## ferroelectric NNaO2, uniaxial [010] strain of +1.6%
LDA results
remark: doubtful
hole effective mass mh* harmonically averaged over directions: 9.086 mₑ

## AlGe2TaO6 (Fm-3m), at 2.5 GPa
PBEsol results
hole effective mass mh* harmonically averaged over directions: 0.411 mₑ

## GeSc2Se2Te2 (I-4m2), ε_biax = -3.6% in the (001) plane
TASK results
hole effective mass mh* harmonically averaged over directions: 0.134 mₑ

## ordered Rb0.5Li0.5TaO3 (R32), pressure: 20 GPa
PBEsol results
hole effective mass mh* harmonically averaged over directions: 1.431 mₑ

## CaO6PbZr2 (Amm2)
PBEsol results
hole effective mass mh* harmonically averaged over directions: 0.704 mₑ
energy relative to the P4/mmm phase: -77.08 meV atom⁻¹

## BiIn3O6 (R3)
PBE results
hole effective mass mh* harmonically averaged over directions: 2.575 mₑ

## InGaSe2 (R3m)
LDA results
remark: doubtful: the gap is so narrow that the bands may be inverted
hole effective mass mh* harmonically averaged over directions: 0.080 mₑ

## Cd2MgO6Zn3 (P3m1), +2% biaxial strain in (0001), no Poisson relaxation
PBE+D3(BJ) results
hole effective mass mh* harmonically averaged over directions: 0.473 mₑ

## LaSc2In2N5 (R3m), on the lattice of YSc2In2N5
PBE results
hole effective mass mh* harmonically averaged over directions: 0.606 mₑ

## cubic O3PbTi
LDA results
hole effective mass mh* harmonically averaged over directions: 0.398 mₑ

## CaO6PbTi2 (Pmm2)
AM05+U results
remark: doubtful: it relaxed to a cell whose proportions differ from the given one's by over 8%
hole effective mass mh* harmonically averaged over directions: 1.010 mₑ

## Ge6N8Sr (Imm2), keeping the SrSi6N8 lattice
GLLB-SC results
hole effective mass mh* harmonically averaged over directions: 1.367 mₑ

## ordered Zr0.25Ti0.75O2 (C222), uniaxial [010] strain of +1.5%
PBE results
remark: doubtful
hole effective mass mh* harmonically averaged over directions: 2.896 mₑ

## Al2BiLaO6 (I-42m)
PBE results
hole effective mass mh* harmonically averaged over directions: 1.259 mₑ

## NbO4Sc (P-4m2)
WC results
hole effective mass mh* harmonically averaged over directions: 1.410 mₑ

## ordered GaSe0.625S0.375 (P3m1)
r2SCAN+D3(BJ) results
hole effective mass mh* harmonically averaged over directions: 0.392 mₑ

## ordered BiSbS1.5Se1.5 (R3m)
r2SCAN+D3(BJ) results
hole effective mass mh* harmonically averaged over directions: 0.339 mₑ

## AuLi7O4 (R-3m), pressure: 4 GPa
PBE results
hole effective mass mh* harmonically averaged over directions: 2.056 mₑ

## Ga2InO6Sc (R3), ε_biax = +0.75% in the (0001) plane
PBEsol results
remark: doubtful
hole effective mass mh* harmonically averaged over directions: 2.815 mₑ

## ordered Al0.5Ga1.5O3 (R3), ε_biax = -1% in the (0001) plane
PBE results
hole effective mass mh* harmonically averaged over directions: 1.432 mₑ
strain energy per atom: 2.886 meV atom⁻¹
mean in-plane stress (negative in compression): -4.762 GPa

## ordered Mg0.5Zn0.5O (Pm), +2% biaxial strain in (010), no Poisson relaxation
PBE results
hole effective mass mh* harmonically averaged over directions: 0.866 mₑ
strain energy per atom: 7.513 meV atom⁻¹
mean in-plane stress (negative in compression): 5.008 GPa

## ordered Mg0.5Cd0.25Zn0.25S (P3m1), keeping the Mg2CdZnSe4 lattice
PBEsol results
hole effective mass mh* harmonically averaged over directions: 0.527 mₑ
G_Hill: 21.21 GPa
Young's modulus (Voigt–Reuss–Hill average): 52.01 GPa
second-order elastic constant C11: 60.61 GPa
second-order elastic constant C12: 19.71 GPa

## ordered Sn0.25Ge0.25Si0.5O2 (Pmmm)
r2SCAN results
hole effective mass mh* harmonically averaged over directions: 1.497 mₑ

## Ba3O9Ti2Zr (Pmm2), uniaxial [010] strain of -2.4%
PBEsol results
remark: doubtful
hole effective mass mh* harmonically averaged over directions: 1.314 mₑ